Calculated properties

| crystal | space group | case | theory | total spin moment per cell [μB] | max. atomic spin moment m_s [μB] |
|---|---|---|---|---|---|
| rhombohedral UCdO4 | R-3m | point defect Tl(Cd), 1-in-4 replacement | mBEEF | 0.998 | 0.396 |